Q: What does r²SCAN+rVV10 give for ZnIn2Te2Se2 [P1] (at 300 K)?
A: The lattice thermal conductivity (a) is 3.9 W/(m K), the lattice thermal conductivity (b) is 4.4 W/(m K) and the lattice thermal conductivity (c) is 4.6 W/(m K).

Q: What does r²SCAN+U give for Fe2O2(TeO3) [P2_1/c, no. 14] (at 300 K)?
A: The lattice thermal conductivity (a) is 4.6 W/(m K), the lattice thermal conductivity (b) is 4.5 W/(m K) and the lattice thermal conductivity (c) is 4.2 W/(m K).

Q: What does r2SCAN give for β′-MoO3 (at 300 K)?
A: The lattice thermal conductivity (a) is 7.4 W/(m K), the lattice thermal conductivity (b) is 3.5 W/(m K) and the lattice thermal conductivity (c) is 4.9 W/(m K).

Q: What does r²SCAN+U give for ZnMnSn2O6 [R3, no. 146] (at 300 K)?
A: The lattice thermal conductivity is 6.2 W/(m K), the isotopically pure lattice thermal conductivity is 6.3 W/(m K), the lattice thermal conductivity in 100 nm grains is 3.9 W/(m K), the lattice thermal diffusivity is 2.3 mm²/s, the isochoric heat capacity is 2.76 MJ/(m³ K) and the heat capacity weighted anharmonic linewidth percent of frequency is 2.3.